First-principles data

Au$_2$Ag$_3$In$_2$(100) surface [C2/m], 9.6 Å slab; DFT (r2SCAN); surface energy σ: 0.8 J/m2
Fe$_3$Co$_4$NiB$_4$ [Cmm2], Zn substituting for Fe (Zn$_{Fe}$) (next to 4 B, 8 Co, 1 Fe and 2 Ni), 1/9 substitution; r2SCAN+rVV10; density of states N(E) averaged over approximately E$_F$ ± 0.4 eV: 0.548 states/eV per atom; near-E$_F$ spin polarization: -53.70 %; total magnetization of the cell: 34.92 μ_B; largest on-site spin moment: 2.625 μ_B